{"compound": "Ru(cymene)(chd) adsorbed on Ru(10-15)", "system": "chd: 1,3-cyclohexadiene, cymene: p-cymene", "method": "detailed balance with unit sticking on optB88-vdW//rev-vdW-DF2", "remark": "the same calculation in rev-vdW-DF2 missed its lab check on binding energies", "log10(kd/s⁻¹) for desorption at 200 °C": -40.3, "log10(kd/s⁻¹) for desorption at 300 °C": -29.9, "log10(kd/s⁻¹) for desorption at 400 °C": -22.6}
{"compound": "gas-phase reaction Mo(EtCp)2H2 → Mo(EtCp)H2 + EtCp", "method": "a collision-limit estimate on r2SCAN-D4//PBE0-D3(BJ)", "remark": "not checked against measurements; a ground state's spin is unsure", "log10(k∞,max/s⁻¹) at 200 °C": -27.2, "log10(k∞,max/s⁻¹) at 300 °C": -18.3, "log10(k∞,max/s⁻¹) at 400 °C": -12.0}
{"compound": "Si", "system": "substitutional Ir impurity, charge 0, spin 1/2, about C3v symmetry, nucleus: Si with 1 Ir at 2.34 Å and 3 Si at 2.35 Å, 2.34 Å from the atom with the most spin", "method": "HSE06", "Voronoi atomic spin population ρ [electrons]": 0.189, "net s-electron spin within the atom's projector augmented-wave sphere [electrons]": 0.008, "site-projected net spin of p character (PAW sphere) [electrons]": 0.068, "atomic d spin population ρd (PAW sphere) [electrons]": -0.001}
{"compound": "Cd_In in free-standing monolayer InSe", "method": "dielectric-dependent range-separated hybrid r2SCAN", "lowest-energy charge state for a mid-gap Fermi level [e]": -1, "most positive stable charge state [e]": 1, "minimum stable defect charge q_min [e]": -1}
{"compound": "reduced-density amorphous InGaZnO4 (ρ = 4.75 g cm⁻³)", "system": "Ga atom (neighbours O at 1.90, 1.91, 1.95, 2.06 and 2.15 Å; nearest metal In at 3.11 Å; 2.55 Å from the defect) at interstitial H (charge +1; as a hydroxyl; nearest metals Zn at 2.5 Å, Ga at 2.6 Å, Zn at 2.6 Å, In at 2.6 Å and In at 2.8 Å)", "method": "HSE06 ΔSCF on r2SCAN geometries", "remark": "not checked against measurements; a learned potential made the glass; without the cell's charged background, about 0.2 eV higher per unit of positive charge", "Ga 2p core-level shift (CLS) from the mean Ga binding energy in the pristine film [eV]": 0.80}
{"compound": "orthorhombic Pca2_1 Hf0.5Zr0.5O2 with La and Ce on 12.5% and 6.25% of the cation sites and compensating V_O on 3.12% of the O sites", "system": "stress-free, one quasi-random Hf13Zr13La4Ce2O62 cell, single domain, axis 1 the long one and 3 along the polarization as counted from fluorite", "method": "PBEsol", "remark": "not checked against measurements; the polar phase is strongly distorted", "elastic stiffness constant C44 [GPa]": 70, "elastic stiffness constant C55 [GPa]": 62, "elastic stiffness constant C66 [GPa]": 80}
{"compound": "amorphous SiO2 with 4.1 OH per nm²", "system": "band of the Si-O stretch of OH bonded to Si (mixed with the motion of the slab's own bonds; the lower in wavenumber of 2 such; one mode per cell) at the reacting site after the step O-H* + SiMe2(NMe2)2 → O-SiMe(NMe2)2* + CH4, 1.5 nm² cell", "method": "r2SCAN+rVV10", "remark": "such values missed their lab check in r2SCAN+rVV10; one small patch, and a learned potential made the glass; the product may have lower forms", "harmonic frequency [1/cm]": 931, "harmonic frequency with H replaced by D [1/cm]": 935}
{"compound": "wurtzite AlN with 8.33% Gd on the cation sublattice", "system": "(0001) film at +2% biaxial strain, one quasi-random Al44Gd4N48 cell", "method": "LDA", "remark": "not checked against measurements", "c-axis longitudinal acoustic velocity with piezoelectric stiffening [km s⁻¹]": 9.09}
{"compound": "rhombohedral Pb2ZrTiO6", "space_group": "R3m, no. 160", "system": "Ru-for-Ti substitution, in the growth that favours it most, with chemical potentials relative to the elements of 0 eV for Ru and -6.58 eV for Ti", "method": "r2SCAN with HSE06 band edges", "remark": "not checked against measurements", "E_f(q = +4, EF = E_VBM) [eV]": -2.57, "E_f(q = +3, EF = E_VBM) [eV]": -2.24, "E_f(q = +2, EF = E_VBM) [eV]": -1.82, "E_f(q = +1, EF = E_VBM) [eV]": -1.39, "E_f(q = 0, EF = E_VBM) [eV]": 0.46, "E_f(q = -1, EF = E_VBM) [eV]": 2.74}
{"compound": "CrB-type ScSi", "method": "r2SCAN+SOC", "remark": "not checked against measurements", "ballistic conductance per unit area across the (111) plane [×10¹⁵ S/m²]": 0.610, "direction-averaged specific Sharvin conductance [×10¹⁵ S/m²]": 0.503}
{"compound": "GaN", "system": "Pt-for-Ga substitution, charge 0, spin 3/2, about C3v symmetry, nucleus: Pt with 4 N at 2.09 to 2.10 Å, part of the defect and with the most spin", "method": "PBEsol on HSE06 geometries", "remark": "transition-metal guests' couplings missed their lab check; much of the isotropic part may be the PAW potential's error; the orbital term is left out, and may be large", "A_iso(¹⁹⁵Pt) [MHz]": -597}
{"compound": "TiBr4 + Al(C2H5)3 → Ti(C2H5)Br3 + Al(C2H5)2Br (gas-phase ligand exchange)", "method": "ωB97X-D3(BJ)", "entropy of reaction at 298 K and 1 bar [J/(mol K)]": 24.1, "change in zero-point energy on reaction [kJ mol⁻¹]": 0.2}
{"compound": "hydroxylated m-ZrO2(-111), bridging OH coverage 4.5 nm⁻²", "system": "reaction O-H* + MoCl5 → O-MoCl4* + HCl at a full inhibitor layer of (dimethylamino)trimethylsilane (bound by SiMe3(NMe2) + H* → SiC3H9* + C2H7N; 3.0 per nm²), 1.33 nm² cell, gas at 10 Pa", "method": "transition-state theory on HSE06-D3(BJ)//r2SCAN+rVV10", "remark": "not checked against measurements; a surface atom is drawn up, over an unknown barrier; from a constrained structure, not a true saddle; other bonds change too; with estimated vibrations", "common logarithm of the net per-site reaction rate in s⁻¹ at 250 °C, competition from other reactions ignored": -17.1, "common logarithm of the net per-site reaction rate in s⁻¹ at 400 °C, competition from other reactions ignored": -13.4, "common logarithm of the net per-site reaction rate in s⁻¹ at 550 °C, competition from other reactions ignored": -11.0}
{"compound": "Ge_Co in CoAl(110) (Al/Co-terminated, site depth 0.2 Å)", "method": "r2SCAN+rVV10 on rescaled rev-vdW-DF2 geometries", "remark": "the same calculation in rev-vdW-DF2 missed its lab check on pure metals; the slab may have a lower magnetic state", "Ge_Co defect formation energy (μ_Ge from solid Ge, μ_Co from ferromagnetic bulk Co) [eV]": 0.07, "energy of the impurity at this site relative to the same kind of site 4.1 Å deep (negative means more stable here) [eV]": -2.76}
{"compound": "single Co atom on free-standing ML 1H-WS2 with a pair of nearest-neighbour vacant S columns", "system": "at the transition state for passing through", "method": "r2SCAN+rVV10", "magnitude of z relative to the sheet midplane [Å]": 0.00, "Bader effective charge of Co, positive for electron loss [e]": -0.38, "Hirshfeld moment on Co [μB]": 1.24, "net magnetic moment (spin) [μB]": 1, "r_min(Co–W) [Å]": 2.17, "deformation energy, E_def, of the 2D sheet [eV]": 2.99}
{"compound": "lithium-intercalated graphite (LiC6)", "method": "r2SCAN + Boltzmann transport", "remark": "this method missed its lab check", "EMFP at 295 K, ∥ a (ρλ product / phonon-limited resistivity) [nm]": 41.7, "electron mean free path in the c direction at 295 K, as the ρλ product over the electron-phonon resistivity [nm]": 23.1, "a-axis electron mean free path at 295 K (current-weighted average) [nm]": 45.2, "current-weighted electron mean free path along the c axis at 295 K [nm]": 33.7}
{"compound": "clean CoSi2(111) surface with Si–Co–Si trilayer termination", "system": "C atom (bonded to 3 H and C; one of 2 alike) of intact adsorbed acetone, coverage 0.91 per nm²", "method": "r2SCAN+rVV10", "remark": "a bond of the surface opens", "interatomic distance between bonded C and H atoms [Å]": 1.09, "r(C-C) [Å]": 1.52, "height relative to the topmost heavy atom of the surface before adsorption [Å]": 3.1}
{"compound": "self-trapped holes (a peroxide at charge +2) in amorphous In-Ga-Zn oxide (In:Ga:Zn = 2:1:2)", "system": "on atoms within a few Å of an O site at the top of the valence band, originally bonded to In at 2.06 Å, In at 2.08 Å, Zn at 2.09 Å, Zn at 2.20 Å", "method": "HISS", "remark": "a learned potential made the glass; not checked against measurements, and a related check on crystals missed; a single hole may be bound too weakly; one site in one model; a lower form of another sort isn't counted", "effective U of the defect [eV]": -0.68}
{"compound": "rutile TiO2–HfO2 with (001) superlattice ordering", "system": "2 and 1 cation planes in turn, stress-free, space group P21/c", "method": "HSE06 on r2SCAN+rVV10 geometries", "remark": "not checked against measurements; the rutile cell can't hold a distortion that may lower it; functionals give different space groups", "calculated energy band gap [eV]": 3.80}
{"compound": "polar orthorhombic (Pca21) Hf0.5Zr0.5O2 with Gd on 12.5% of the cation sites and Ta on 12.5% of the cation sites", "system": "stress-free, one quasi-random Hf12Zr12Gd4Ta4O64 cell", "method": "LDA", "remark": "not checked against measurements", "Hill-averaged bulk modulus [GPa]": 216, "arithmetic mean of the Voigt and Reuss shear moduli [GPa]": 106}
{"compound": "Cu (111), bare", "system": "reaction [C4H9S]* + Hf(NEtMe)4 → NEtMe* + [C4H9S]Hf(NEtMe)3* (Hf(NEtMe)4 = tetrakis(ethylmethylamido)hafnium) at a full inhibitor layer of butanethiol (bound by BuSH → C4H9S* + ½ H2; 6.1 per nm²), less one molecule per cell,, 1.48 nm² cell, gas at 10 Pa", "method": "transition-state theory on r2SCAN+rVV10", "remark": "not checked against measurements; a higher saddle may lie on the way; a product has no bond to the surface, and might desorb; a surface atom is drawn up, over an unknown barrier; an inhibitor lifts off the surface, over an unknown barrier; an unconfirmed saddle; the product can fall back, so it assumes a further step that takes 1 s; the separated products may be too high; with estimated vibrations", "common logarithm of the net per-site reaction rate in s⁻¹ at 150 °C, competition from other reactions ignored": -40.3, "common logarithm of the net per-site reaction rate in s⁻¹ at 250 °C, competition from other reactions ignored": -35.8, "common logarithm of the net per-site reaction rate in s⁻¹ at 350 °C, competition from other reactions ignored": -32.7}
{"compound": "H2S adsorbed on β-Si3N4(0001) with 6.0 F and 6.0 NH per nm²", "system": "coverage 0.67 per nm², intact", "method": "RPBE-D3//r2SCAN+rVV10", "remark": "not checked against measurements", "adsorption energy (negative if bound) [eV]": -0.28}
{"compound": "SiH3OCH(CH2N(CH3)2)(CH3)(ad) on the nickel (111) crystal face", "method": "r2SCAN+rVV10//rev-vdW-DF2", "remark": "the same calculation in rev-vdW-DF2 missed its lab check on binding energies", "adsorption free energy in the harmonic approximation at 200 °C and 10 Pa [eV]": 0.32, "adsorption free energy in the harmonic approximation at 300 °C and 10 Pa [eV]": 0.58, "adsorption free energy in the harmonic approximation at 400 °C and 10 Pa [eV]": 0.83}
{"compound": "orthorhombic ZrSi2", "space_group": "Cmcm, no. 63", "system": "Cl-for-Si substitution, the 4c Si site whose nearest neighbor is Si at 2.39 Å", "method": "RPBE + defect scattering theory", "remark": "not checked against measurements", "average residual resistivity per at.% over crystal directions, dilute limit [μΩ cm per at.%]": 25.6}
{"compound": "otherwise H-covered Si0.5Ge0.5(001)-2×1, strained to the lattice of Si (−2.0%)", "system": "reaction SiHCl3(g) → SiHCl2* + Cl* (dissociative adsorption; SiHCl2 goes to the Ge atom and Cl to the Si atom) at the two atoms of one dimer (bare Si and bare Ge), 2.36 nm² cell", "method": "transition-state theory on HSE06-D3(BJ)//r2SCAN+rVV10 with a ωB97M-V cluster correction", "remark": "r2SCAN+rVV10 missed its lab check on barriers; a barrierless path may exist; one random arrangement of the alloy", "base-10 logarithm of the per-site rate (s⁻¹, per free site) of barrier crossing from the gas at 1 Torr and 400 °C": 1.8, "base-10 logarithm of the per-site rate (s⁻¹, per free site) of barrier crossing from the gas at 1 Torr and 600 °C": 1.7, "base-10 logarithm of the per-site rate (s⁻¹, per free site) of barrier crossing from the gas at 1 Torr and 800 °C": 1.7, "base-10 logarithm of the per-site rate (s⁻¹, per free site) of barrier crossing from the gas at 1 Torr and 1000 °C": 1.7, "log10[k(400 °C)/s⁻¹], starting from the adsorbed state": 8.8, "log10[k(600 °C)/s⁻¹], starting from the adsorbed state": 9.4}
{"compound": "freestanding anatase (I41/amd) TiO2 (112) slab with 3 cation layers", "system": "bare", "method": "r2SCAN+rVV10", "remark": "not checked against measurements", "⟨d_bond⟩ in cation layer 1 from the surface (both faces averaged) [Å]": 1.856, "⟨d_bond⟩ in cation layer 2 from the surface (both faces averaged) [Å]": 1.933}
{"compound": "regular Si-Si bond near the SiO2/Si(001) interface", "system": "0.2 Å into the amorphous SiO2 from interface 2, total charge +1, reaction: Si-H-Si → Si-Si + H on a nearby anion", "method": "HISS + transition-state theory with a kT/h prefactor", "remark": "one path at one site in one model; not checked against measurements", "log10(k_forward [s⁻¹]), ZPE included, at 125 °C": -8.6, "log10(k_forward [s⁻¹]), ZPE included, at 400 °C": 0.4}
{"compound": "SiF4 + AlCl3 → SiClF3 + AlCl2F (gas-phase ligand exchange)", "method": "ωB97X-D3(BJ)", "entropy of the singlet transition state relative to the separated reactants at 298 K and 1 bar [J/(mol K)]": -159.4, "zero-point vibrational energy contribution to the enthalpy of activation from separated reactants along the singlet path [kJ mol⁻¹]": 2.9}
{"compound": "SiMe3(OMe) adsorbed on TiN(111), with a full layer of O in the places of the next N", "system": "coverage 1.08 per nm², intact", "method": "rev-vdW-DF2", "remark": "an idealized termination; a bond of the surface opens", "shortest O(adsorbate)-Ti(surface) bond length [Å]": 2.03}
{"compound": "wurtzite AlN with Gd on 33.3% of the cation sites", "system": "(0001) film at 0% biaxial strain, one quasi-random Al32Gd16N48 cell, lowest unconstrained path found for polarization reversal in 48 formula units", "method": "HSE06 on r2SCAN+rVV10 geometries", "remark": "not checked against measurements", "barrier height for polarization switching [meV per formula unit]": 18.4}
{"compound": "monoclinic HfO2", "space_group": "P2_1/c, no. 14", "system": "N-for-O substitution next to a N-for-O substitution, charge -1, spin 1/2, on the O site with 4 Hf at a mean 2.20 Å and the O site with 4 Hf at a mean 2.20 Å, about Ci symmetry, nucleus: O with 4 Hf at 2.14 to 2.26 Å, 2.78 Å from the atom with the most spin, mean of 2 alike", "method": "r2SCAN on HSE06 geometries", "remark": "this charge is never the stable one; the sign means little, as η is near 1", "¹⁷O CQ [MHz]": 0.67}
{"compound": "oxygen vacancy in amorphous In–Ga–Zn–O (In:Ga:Zn = 1:4:1)", "system": "Fermi level at the conduction band minimum, against ½O2", "method": "DD-PBE0", "remark": "a learned potential made the glass; not checked against measurements", "sample-to-sample standard deviation of the lowest-energy-site formation energy, charge state +2 [eV]": 0.36, "sample-to-sample standard deviation of the lowest-energy-site formation energy, charge state 0 [eV]": 0.27}